Calculated properties

Calculations on BaGe₂P₂ (P4₂mc) with r2SCAN meta-GGA yield a calculated smallest direct band-gap energy Eg,dir of 0.96 eV.
With HSEsol, we obtain for Ca7ZnSc16Se32 (C2/m) an E_f of -1.97 eV atom⁻¹.
Calculations on BiZn2VO6 (Pnma) with r2SCAN meta-GGA yield a density of 6.14 g/cm³, an energy relative to competing phases of 14 meV/atom and a cohesive energy of the solid of 4.58 eV atom⁻¹.
Calculations on Ni₅Al₃ (110) (Cmmm) (ISPIN = 1) with r2SCAN meta-GGA yield a work function of 4.65 eV.
With HSE06 hybrid DFT, we obtain for Lu₂UO₆ (P2/c) a calculated electronic band gap of 2.89 eV.
Calculations on MgZnSnO₄ (P4₁22) with HSE06 hybrid DFT yield a calculated smallest direct band-gap energy Eg,dir of 4.18 eV.
With r2SCAN meta-GGA, we obtain for Ca₄Bi₆O₁₃ (Amm2) a density of 7.19 g/cm³, an energy relative to competing phases of 4 meV/atom and a cohesive energy of the solid of 4.55 eV atom⁻¹.
Calculations on MnFe₅Al₆ (C2/m) with r2SCAN meta-GGA yield a G of 84 GPa and a Young's modulus (Y) of 201 GPa.
Calculations on TiPtZn₂ (Cmcm) with r2SCAN meta-GGA yield an atomic volume of 14.8 Å³/atom.
Calculations on pyrochlore Hg₂Ni₂SF₆ with r2SCAN meta-GGA yield an atomic volume of 14.0 Å³/atom.
Calculations on potassium metaphosphate (Pnma) with HSE06 hybrid DFT yield a calculated electronic band gap of 6.69 eV.
With r2SCAN meta-GGA, we obtain for Zr₅BN₄ (C2/m) a magnetic moment of 0.00 μ_B/atom.
With r2SCAN meta-GGA, we obtain for Be₃₂Se₃₁I (P4̄3m) an E_f of -0.88 eV atom⁻¹.
Calculations on Ir₁₆O₄₅(ClO₃) (R3) (ISPIN = 1) with r2SCAN meta-GGA yield a density of 9.04 g/cm³, a cohesive energy of the solid of 4.43 eV atom⁻¹ and a density of states at the Fermi level of 0.482 per eV per atom.
With DFT (PBEsol), we obtain for ordered TiGe₀.₅Si₀.₅ (P2₁/m) (compare: elements) a GGA-PBEsol atomic volume of 15.05 Å³/atom and an energy of formation ΔEf (GGA-PBEsol) of -0.762 eV atom⁻¹.
Calculations on As₂SeS₂ (R3̄m) with r²SCAN+D4 yield an incompressibility of 39 GPa.